PtZrS2Se2 (space group Pm), 2D sheet, 1L by HSE06@PBE (remark: doubtful) => electron affinity 5.06 eV
Ni2FeBr6 (space group C2/m) by DFT-PBEsol (remark: doubtful: it includes the strain energy of another functional's geometry) => E_form -0.56 eV atom⁻¹
Pt3SnS4Se4 (space group P2/m), substitutional Cl impurity at the S site (site 2 of 2), doped with 12.5% chlorine by PBE0 => calculated gap between the highest occupied and lowest unoccupied levels 0.000 eV
Al10CoMo (space group R-3) by MACE-MPA-0 (machine-learned potential) => bulk modulus B0 119 GPa
Si5GeN8 (space group Cc) by DFT (LDA) (remark: doubtful: it includes the strain energy of another functional's geometry) => E_form -1.22 eV atom⁻¹
CrCuO2 (space group C2/m), substitutional Sn impurity at the Cr site, 1 out of 8 by DFT-PBEsol (remark: doubtful: the moment doesn't fit the electron count, so bands are partly filled on this k-mesh) => net spin magnetization integrated over the cell 3.446 μB, highest spin moment of any atom 2.724 μB
Sc2O3 (space group R-3c) by DFT-HSE06 => calculated band-gap energy 6.06 eV; vs measured: Sc2O3 (cubic, Ia-3): band gap 6.0 eV
PtSnS3Se (space group P3m1), substitutional As impurity at the Se site, ε_biaxial = -0.8%, strain plane (0001) in the ordered-cell basis, doping level 1/4 by DFT (LDA) (remark: doubtful: the moment doesn't fit the electron count, so bands are partly filled on this k-mesh) => net spin magnetization integrated over the cell 0.777 μB, highest spin moment of any atom 0.144 μB
Sc5In2N7 (space group C2/m), C substituting for N (next to 6 Sc), 1 in 14 by DFT-PBE => calculated largest eigenvalue gap in the neighborhood of the Fermi level 0.591 eV, calculated gap between the highest occupied and lowest unoccupied levels 0.000 eV
WSeTe (space group P-3m1) by HSE06@PBE => calculated direct gap Eg,dir 1.742 eV
trigonal Te (space group P3_121), (0001) facet, 6.0 Å thick film by r2SCAN+rVV10 => calculated band-gap energy 0.64 eV; vs measured: bulk Te (hexagonal, P3121): band gap 0.33 eV
3R-MoSe2 (space group R3m), sheet, 2 layers by r2SCAN+rVV10 (remark: doubtful) => ionization potential (IP) 5.28 eV
AlGaIn2N4 (space group Cm), (010) facet, 6.7 Å thick film by DFT-PBE => mean distance to the closest neighbouring atom 1.937 Å, distance between the top and bottom atomic planes of the slab 5.521 Å, minimum interatomic distance 1.811 Å
Ge4SSeTe2 (space group Pm), 2D sheet, 1L by HSE06@PBE => electron affinity 3.53 eV
ZrGeS3Se (space group P3m1), substitutional P impurity at the S site (site 2 of 3), doped with 16.7% phosphorus by DFT (LDA) => N(E) within ~0.4 eV of EF 0.294 states/eV per atom
InGaS2 (space group R3m), sheet, 2 layers by SCAN => hole conductivity effective mass (directional harmonic mean) 3.879 m_0